Simulation summary

When non-crystalline As–Te–Se (5 at.% As, 90 at.% Te and 5 at.% Se) is calculated with r2SCAN+rVV10 (remark: a learned potential made the glass), the density is 5.625 g/cm³, the Young's modulus is 18.0 GPa, the mean coordination is 2.34, the mean bond length is 2.813 Å and the formation energy is 0.121 eV/atom.
We ran r2SCAN+rVV10 on non-crystalline HfLuTiOx (Hf:Lu:Ti = 64:30:6) (remark: a learned potential made the glass) and found that its density is 9.104 g/cm³, its Young's modulus is 139 GPa, its mean coordination of the cations is 6.29, its mean bond length is 2.136 Å and its formation energy is -3.72 eV/atom.